Formula & Case & Method & Remark & Log10 of an upper bound on the rate constant in s⁻¹ (300 °C, in 100 Pa of N2) \\
\hline
the gas-phase reaction MoO2F2 → MoO2F + F & - & a collision-limit estimate on PBE0-D3(BJ) with Lindemann falloff & not checked against measurements & -32.2 \\
the gas-phase reaction TiBr3 → TiBr2 + Br & - & a collision-limit estimate on r2SCAN-D4//PBE0-D3(BJ) with Lindemann falloff & not checked against measurements & -21.1 \\
gas-phase reaction WO2Br → WOBr + O & - & a collision-limit estimate on CCSD(T)//PBE0-D3(BJ) with Lindemann falloff & not checked against measurements & -47.6 \\
gas-phase reaction Al(CH3CH(CH2)CH3)2Br → Al(CH3CH(CH2)CH3)2 + Br & - & a collision-limit estimate on ωB97M-V//PBE0-D3(BJ) with Lindemann falloff & not checked against measurements & -24.1 \\
gas-phase reaction CH3NCHC(CH2)OH → CH2NCHC(CH2)OH + H & - & a collision-limit estimate on ωB97M(2)//PBE0-D3(BJ) with Lindemann falloff & not checked against measurements & -15.9 \\
gas-phase reaction Ti(CH3)Cl3 → TiCl3 + CH3 & - & a collision-limit estimate on PBE0-D3(BJ) with Lindemann falloff & not checked against measurements & -2.3 \\
the gas-phase reaction Zn(C2H5)(hfac) → Zn(hfac) + C2H5 & hfac: hexafluoroacetylacetonate & a collision-limit estimate on CCSD(T)//PBE0-D3(BJ) with Lindemann falloff & not checked against measurements & -7.3 \\
the gas-phase reaction Sc(Me-amd)3 → Sc(CH3NC(CH3)NCH2)(Me-amd) + HMe-amd & HMe-amd: N,N'-dimethylacetamidine, Me-amd: N,N'-dimethylacetamidinate & transition-state theory on ωB97M(2)//PBE0-D3(BJ) with Lindemann falloff & the same calculation in ωB97M-V missed its lab check on main-group rates; the saddle lies below the separated products; a bond opens before this saddle, over an unknown barrier & -9.5 \\
the gas-phase reaction CH3NCH2 → CH2NCH2 + H & - & a collision-limit estimate on CCSD(T)//PBE0-D3(BJ) with Lindemann falloff & not checked against measurements & -17.2 \\
gas-phase reaction Al(C2H5)2Br → Al(C2H5)(CH2)Br + CH3 & - & a collision-limit estimate on r2SCAN-D4//PBE0-D3(BJ) with Lindemann falloff & not checked against measurements & -9.2 \\
gas-phase reaction Zn(C2H5)I → ZnI + C2H5 & - & a collision-limit estimate on CCSD(T)//PBE0-D3(BJ) with Lindemann falloff & not checked against measurements & -8.5 \\
the gas-phase reaction IrF4 → IrF3 + F & - & a collision-limit estimate on ωB97M(2)//PBE0-D3(BJ) with Lindemann falloff & not checked against measurements & -18.2 \\
the gas-phase reaction CH3CH(OH)CH2NCH2 → CH3CHOH + CH2NCH2 & - & a collision-limit estimate on ωB97M(2)//PBE0-D3(BJ) with Lindemann falloff & not checked against measurements & -9.5 \\
gas-phase reaction Pt(CH3)3Cp → Pt(CH3)2Cp + CH3 & - & a collision-limit estimate on ωB97M(2)//PBE0-D3(BJ) with Lindemann falloff & not checked against measurements & -2.4 \\
gas-phase reaction Al(N(CH3)2)2Cp → Al(N(CH3)2)(CH3N)Cp + CH3 & - & a collision-limit estimate on ωB97M(2)//PBE0-D3(BJ) with Lindemann falloff & not checked against measurements & -12.6 \\
gas-phase reaction AlBr2I → AlBr2 + I & - & a collision-limit estimate on ωB97M(2)//PBE0-D3(BJ) with Lindemann falloff & not checked against measurements & -16.6 \\
gas-phase reaction Hf(N(CH3)2)3Cp → Hf(N(CH3)2)2(CH3N)Cp + CH3 & - & a collision-limit estimate on PBE0-D3(BJ) with Lindemann falloff & not checked against measurements & -10.1 \\
gas-phase reaction Rh(acac)3 → Rh(acac)2 + acac & acac: acetylacetonate & a collision-limit estimate on ωB97M(2)//PBE0-D3(BJ) with Lindemann falloff & not checked against measurements & -5.9 \\
gas-phase reaction TaCl4 → TaCl3 + Cl & - & a collision-limit estimate on CCSD(T)//PBE0-D3(BJ) with Lindemann falloff & not checked against measurements; a ground state's spin is unsure & -21.1 \\
gas-phase reaction Ir(MeCp)(cod) → Ir(MeCp) + cod & cod: 1,5-cyclooctadiene & a collision-limit estimate on PBE0-D3(BJ) with Lindemann falloff & not checked against measurements; the products need a change of spin & -24.1 \\
the gas-phase reaction RhCl(CO)2 → RhCl(CO) + CO & - & a collision-limit estimate on CCSD(T)//PBE0-D3(BJ) with Lindemann falloff & not checked against measurements; spin-orbit coupling is treated only roughly; the products need a change of spin & -2.7 \\
gas-phase reaction Al(acac)I2 → Al(acac)I + I & acac: acetylacetonate & a collision-limit estimate on r2SCAN-D4//PBE0-D3(BJ) with Lindemann falloff & not checked against measurements & -14.8 \\
gas-phase reaction MoO2Br → MoOBr + O & - & a collision-limit estimate on PBE0-D3(BJ) with Lindemann falloff & not checked against measurements & -39.2 \\
gas-phase reaction RhH(PF3)4 → Rh(PF3)4 + H & - & a collision-limit estimate on ωB97M-V//PBE0-D3(BJ) with Lindemann falloff & not checked against measurements & -11.5 \\